{"compound": "Ti4MoGeSi2", "space_group": "Imm2, no. 44", "method": "HISS", "density of states within about 0.2 eV of the Fermi energy [states/eV per atom]": 0.439}
{"compound": "SrRhNiBiSb", "space_group": "P4/nmm, no. 129", "method": "PBEsol", "enthalpy of formation [eV per atom]": -0.5}